DFT results

PBEsol gives PtPdCu2(110) (Fm-3m) (film thickness 6.3 Å) a WF of 5.3 eV.

BEEF-vdW gives Pb4SnS3Se2 (Cm) (remark: doubtful) a mh* (harmonic average over directions) of 0.199 mₑ.

PBEsol gives K2NaLiAg4I8 (P222) an enthalpy of formation of -0.9 eV/atom.

r2SCAN predicts that an antimony substitutional on germanium (Sb_Ge) (4-fold site) in Ba2AuIn4Ge3 (C222) (sublattice concentration 1/9) has a cell parameter a of 7.113 Å, a length of lattice vector b of 7.128 Å, a c-axis length of 10.79 Å, a mean dopant–neighbour distance over the 4 closest atoms of 2.976 Å and a per-atom volume change ΔV/V0 of 1.486 %.

r2SCAN+D3(BJ)-ATM gives a 2D sheet of GeBiTe3 (P-31m) (3-layer) a conduction band minimum below the vacuum level of 4.3 eV.

HSE06 predicts that the neutral lithium interstitial (Li_i) in LaOH (R-3m) (supercell of 24 atoms) has a calculated widest gap in the density of states around EF of 2.912 eV, a calculated electronic gap between occupied and empty levels of 0.682 eV, a total spin moment per cell of 1 μ_B and a largest local magnetic moment (spin contribution) of 0.030 μ_B.

PET-OMAD-S (machine-learned potential) predicts that Nb3Ru(001) (Cmcm) (film thickness 6.8 Å) has a surface energy σ of 2.5 J/m^2.

TPSS gives a neutral Na vacancy (site 1 of 2) in Na3LiI4 (Cmmm) (32-atom cell, from the pure elements) (remark: doubtful: it includes the strain energy of another functional's geometry) a defect formation enthalpy ΔHf of 3.6 eV.

MVS predicts that a neutral Ca-on-Pt antisite (site 3 of 4) in Ca2HfPt7P3 (I-4m2) (26-atom cell) has a density of electronic states g(E) within roughly 0.4 eV on either side of the Fermi level of 0.340 states/eV per atom.

PBEsol predicts that Hf2WCr3 (R-3m) has a density of electronic states g(E) within roughly 0.4 eV on either side of the Fermi level of 0.660 states/eV per atom, a polycrystalline shear modulus in the Voigt-Reuss-Hill approximation of 79.56 GPa, a Young's modulus (Voigt–Reuss–Hill average) of 212.2 GPa, a stiffness matrix element C11 of 313.8 GPa, a stiffness matrix element C12 of 157.0 GPa and a stiffness matrix element C13 of 157.7 GPa.

HSE06 predicts that the (010) surface of Fe2P2O7 (C2/m) (4.0 Å film) (remark: doubtful) has a conduction band minimum below the vacuum level of 2.6 eV.

r2SCAN gives Sc2ZrAl5(100) (I4/mmm) (film thickness 6.1 Å) a density of electronic states g(E) within roughly 0.2 eV on either side of the Fermi level of 0.624 states/eV per atom.